## VFe6Ir (space group P4/mmm), neutral Fe-on-V antisite, 32-atom cell
DFT-r2SCAN results
remark: doubtful
near-Fermi-level density of states (DOS, window half-width ≈ 0.4 eV): 0.475 states/eV per atom
spin polarization P close to the Fermi level: -12.74 %
total magnetization of the cell: 63.57 μB
maximum site-projected spin moment: 2.868 μB

## VPt₁₄Zn (space group No. 123)
DFT-HSE06 results
near-Fermi-level density of states (DOS, window half-width ≈ 0.4 eV): 0.778 states/eV per atom

## HfZrAs2S2 (space group C2)
DFT-PBEsol results
near-Fermi-level density of states (DOS, window half-width ≈ 0.4 eV): 0.187 states/eV per atom

## ordered Sn₀.₂Ge₀.₄Si₀.₄ (space group No. 44), neutral Ge self-interstitial (Geᵢ), 30-atom supercell
DFT-PBEsol results
near-Fermi-level density of states (DOS, window half-width ≈ 0.4 eV): 0.242 states/eV per atom

## Mg₂Ir₅CoB₂ (space group No. 127)
DFT-r2SCAN results
near-Fermi-level density of states (DOS, window half-width ≈ 0.4 eV): 0.404 states/eV per atom
spin polarization P close to the Fermi level: -27.16 %
maximum site-projected spin moment: 2.258 μB

## La₄Pt (space group No. 87), substitutional Zn impurity at the Pt site (Zn_Pt), 1 out of 5
DFT-r2SCAN results
near-Fermi-level density of states (DOS, window half-width ≈ 0.4 eV): 1.236 states/eV per atom

## Sr2CaCr3Ni3P6 (space group F222)
WC results
near-Fermi-level density of states (DOS, window half-width ≈ 0.4 eV): 0.648 states/eV per atom

## TiFeIrIn (space group No. 216), substitutional Pt impurity at the Ir site (Pt_Ir), 1 out of 8
SOGGA results
near-Fermi-level density of states (DOS, window half-width ≈ 0.4 eV): 0.461 states/eV per atom
total magnetization of the cell: 0.089 μB
maximum site-projected spin moment: 0.956 μB

## YAg5 (space group F-43m), neutral Ag-on-Y antisite, 24-atom cell
vdW-DF-cx results
near-Fermi-level density of states (DOS, window half-width ≈ 0.4 eV): 0.444 states/eV per atom

## CoPdO₃ (space group No. 148), neutral O self-interstitial (Oᵢ), 40-atom supercell
DFT-r2SCAN results
remark: doubtful: a missing or small moment may come from starting with too little spin, or none
near-Fermi-level density of states (DOS, window half-width ≈ 0.4 eV): 0.627 states/eV per atom

## Sr3Cu4Al2 (space group C2/m), Ba substituting for Sr (15-fold site), 1 in 9
HSE12 results
near-Fermi-level density of states (DOS, window half-width ≈ 0.4 eV): 0.379 states/eV per atom

## Ti₃TaC₂ (space group No. 194), substitutional N impurity at the C site (N_C), 1 out of 16
DFT-PBEsol results
near-Fermi-level density of states (DOS, window half-width ≈ 0.4 eV): 0.598 states/eV per atom

## Ti₂Mn₂Ir₂AlGe (space group No. 115), neutral antisite Ir on the Ge sublattice (Ir_Ge), 32-atom supercell
DFT-PBEsol results
near-Fermi-level density of states (DOS, window half-width ≈ 0.4 eV): 0.690 states/eV per atom
spin polarization P close to the Fermi level: -0.34 %
total magnetization of the cell: 1.505 μB
maximum site-projected spin moment: 0.543 μB

## K3TiTa2O9 (space group P-3m1), neutral O vacancy (next to 1 Ta and 1 Ti), 30-atom cell
r²SCAN+rVV10 results
near-Fermi-level density of states (DOS, window half-width ≈ 0.4 eV): 0.000 states/eV per atom

## Cu₃Ag₃O₂ (space group No. 1)
vdW-DF-cx results
near-Fermi-level density of states (DOS, window half-width ≈ 0.4 eV): 0.289 states/eV per atom

## SrVNiAs₂ (space group No. 119)
DFT-PBEsol results
near-Fermi-level density of states (DOS, window half-width ≈ 0.4 eV): 0.572 states/eV per atom
spin polarization P close to the Fermi level: 38.23 %
maximum site-projected spin moment: 1.041 μB

## ordered TaWS₃.₅Te₀.₅ (space group No. 1), substitutional vanadium impurity at the Ta site (4-fold site), 1 out of 4
HSE06+D3(BJ) results
near-Fermi-level density of states (DOS, window half-width ≈ 0.4 eV): 0.205 states/eV per atom
spin polarization P close to the Fermi level: -17.55 %
total magnetization of the cell: 2.242 μB
maximum site-projected spin moment: 1.460 μB

## YbNiAl (space group P31m)
GAM results
near-Fermi-level density of states (DOS, window half-width ≈ 0.4 eV): 0.583 states/eV per atom

## LaPt₄Au₈ (space group No. 139)
DFT-r2SCAN results
near-Fermi-level density of states (DOS, window half-width ≈ 0.4 eV): 0.397 states/eV per atom

## Y₂Rh₃Au (space group No. 166), substitutional Ni impurity at the Au site (Ni_Au), 1 out of 4
DFT-PBEsol results
near-Fermi-level density of states (DOS, window half-width ≈ 0.4 eV): 0.775 states/eV per atom

## VGa₂Al₈ (space group No. 2)
mBEEF results
near-Fermi-level density of states (DOS, window half-width ≈ 0.4 eV): 0.408 states/eV per atom

## Mo₃Zn (space group No. 223)
vdW-DF2 results
near-Fermi-level density of states (DOS, window half-width ≈ 0.4 eV): 0.738 states/eV per atom

## HfCoSi (space group No. 62), substitutional Ag impurity at the Hf site (Ag_Hf), 1 out of 8
DFT-HSE06 results
near-Fermi-level density of states (DOS, window half-width ≈ 0.4 eV): 0.392 states/eV per atom

## Lu4HfN4 (space group I4/m)
OFR2 results
near-Fermi-level density of states (DOS, window half-width ≈ 0.4 eV): 0.343 states/eV per atom